[optB88-vdW//rev-vdW-DF2] reaction AlH(N(CH3)2)* → Al(N(CH3)2)* + H* on Al-terminated Al3Ti(110) (remark: the same calculation in rev-vdW-DF2 missed its lab check): transition-state energy relative to the adsorbed reactant = 0.80 eV
[RPBE//rev-vdW-DF2] MoOCl2_ads → MoOCl_ads + Cl_ads on silicon-terminated Mo3Si(110) (remark: the saddle is mainly another motion than the bond's breaking): transition-state energy relative to the adsorbed reactant = 0.21 eV
[rev-vdW-DF2] formation of 2 CCC* from open-chain C6* on the Ru(0001) slab, chain-C6: a chain of bare carbon atoms (remark: this method missed its lab check): transition-state energy relative to the adsorbed reactant = 1.22 eV
[RPBE//rev-vdW-DF2] the reaction MoN(CO)* → MoN* + CO* on Mo(110) (remark: the saddle is mainly another motion than the bond's breaking): transition-state energy relative to the adsorbed reactant = 0.62 eV
[RPBE//rev-vdW-DF2] the reaction TaNF4* → TaNF3* + F* on N-terminated ε-TaN(10-11): transition-state energy relative to the adsorbed reactant = 0.26 eV
[RPBE//rev-vdW-DF2] reaction Al(EtCp)Cl2* → AlCl2* + (EtCp)* on Al/Ni-terminated NiAl(110) (remark: the saddle has no imaginary mode on a rigid slab): transition-state energy relative to the adsorbed reactant = 0.51 eV, E_TS relative to the gas-phase reactant = 0.33 eV
[rev-vdW-DF2] reaction C2* → 2 C* on Ni/Si-terminated NiSi(010) (axes b < a < c) (remark: this method missed its lab check; the surface itself rearranges): transition-state energy relative to the adsorbed reactant = 1.35 eV
[rev-vdW-DF2] SiH3Br(a) → SiH2Br(a) + H(a) on the Si-terminated (111) face of TiSi2, Strukturbericht C54 (remark: this method missed its lab check; a pose with a barely broken bond is lower; the saddle is mainly another motion than the bond's breaking): transition-state energy relative to the adsorbed reactant = 0.03 eV
[optB88-vdW//rev-vdW-DF2] fragmentation of adsorbed COOH into CO and OH adspecies on Al-terminated RuAl(100) (remark: the same calculation in rev-vdW-DF2 missed its lab check): transition-state energy relative to the adsorbed reactant = 0.56 eV
[rev-vdW-DF2] the reaction ScBr* → Sc* + Br* on Al/Sc-terminated Al3Sc(111) (remark: this method missed its lab check): transition-state energy relative to the adsorbed reactant = 1.00 eV
[optB88-vdW//rev-vdW-DF2] the reaction C2H2* → CHC* + H* on Ir(111) (remark: the same calculation in rev-vdW-DF2 missed its lab check): transition-state energy relative to the adsorbed reactant = 1.44 eV, E_TS relative to the gas-phase reactant = -1.45 eV
[RPBE//rev-vdW-DF2] fragmentation of adsorbed Si3H8 into SiH3SiH2 and SiH3 adspecies on Si-terminated TaSi2(10-12) (remark: the barrier may be too low, as DFT didn't follow the whole path; it probably has a faster way to split; an earlier saddle may be higher): transition-state energy relative to the adsorbed reactant = 0.21 eV, E_TS relative to the gas-phase reactant = 0.13 eV